Calculated properties

- a-In-Zn-O (cation ratio In:Zn = 1:5), O atom (bonded to 1 In and 3 Zn at 1.91 to 2.25 Å), defect-free, melt-quenched sample 1: r2SCAN with semicore states (remark: such values missed their lab check; a learned potential made the glass) ¹⁷O quadrupole coupling C_Q (eQV_zz/h) 2.60 MHz
- a-InGaZnO4 at a low density of 5.53 g/cm³, O atom (bonded to 4 In at 2.09 to 2.21 Å), defect-free, melt-quenched sample 7: r2SCAN with semicore states (remark: such values missed their lab check; a learned potential made the glass) ¹⁷O quadrupole coupling C_Q (eQV_zz/h) -1.59 MHz
- amorphous InGaZnO_x (In/Ga/Zn molar ratio 1/3/2), O atom (bonded to 1 In and 2 Ga; 2.46 Å from the defect) at an O vacancy (charge 0; the missing O was bonded to 2 In and 1 Ga; nearest metals In at 1.6 Å, Ga at 1.9 Å, In at 2.0 Å, Ga at 3.2 Å and Ga at 3.2 Å): r2SCAN meta-GGA (remark: such values missed their lab check; a learned potential made the glass) ¹⁷O quadrupole coupling C_Q (eQV_zz/h) 5.47 MHz, quadrupolar asymmetry 0.64
- amorphous In-Ga-Zn oxide (In:Ga:Zn = 2:2:1), O atom (bonded to 2 In and 1 Zn at 1.91 to 2.14 Å), defect-free, quenched sample 7: r2SCAN meta-GGA (remark: such values missed their lab check; a learned potential made the glass) ¹⁷O quadrupole coupling C_Q (eQV_zz/h) 3.08 MHz, quadrupolar asymmetry 0.52
- amorphous InGaZnO_x (In/Ga/Zn molar ratio 4/1/1), O atom (bonded to 4 In at 2.14 to 2.63 Å), defect-free, melt-quenched sample 2: r2SCAN with semicore states (remark: such values missed their lab check; a learned potential made the glass) ¹⁷O quadrupole coupling C_Q (eQV_zz/h) -1.56 MHz
- amorphous In-Zn oxide (In:Zn = 5:1), O atom (neighbours In at 2.14 Å (which has 6 O), In at 2.21 Å (5 O), In at 2.27 Å (5 O), In at 2.36 Å (5 O); 1.92 Å from the defect) at an O vacancy (charge +2; the missing O was bonded to 2 In and 1 Zn; nearest metals In at 1.9 Å, Zn at 2.0 Å, In at 2.2 Å, In at 3.0 Å and In at 3.2 Å): HSE06 on r2SCAN geometries (remark: such values missed their lab check; a learned potential made the glass; the structure isn't a minimum in HSE06) ¹⁷O quadrupole coupling C_Q (eQV_zz/h) -1.77 MHz, quadrupolar asymmetry 0.27
- a-In-Ga-O (cation ratio In:Ga = 3:1), O atom (bonded to 2 In and 2 Ga; 3.39 Å from the defect) at interstitial H (charge +1; as a hydroxyl; nearest metals In at 2.5 Å, In at 2.7 Å, In at 2.7 Å, Ga at 2.8 Å and Ga at 2.9 Å): LAK on r2SCAN geometries (remark: such values missed their lab check; a learned potential made the glass; includes a lasting rearrangement of the glass) ¹⁷O quadrupole coupling C_Q (eQV_zz/h) -3.14 MHz
- amorphous Ga-Zn oxide (Ga:Zn = 1:1), O atom (bonded to 2 Ga and 1 Zn; 3.82 Å from the defect) at interstitial H (charge +1; as a hydroxyl; nearest metals Zn at 2.3 Å, Zn at 2.4 Å, Zn at 2.5 Å, Zn at 2.8 Å and Zn at 3.2 Å): r2SCAN meta-GGA (remark: such values missed their lab check; a learned potential made the glass) ¹⁷O quadrupole coupling C_Q (eQV_zz/h) 5.30 MHz, quadrupolar asymmetry 0.47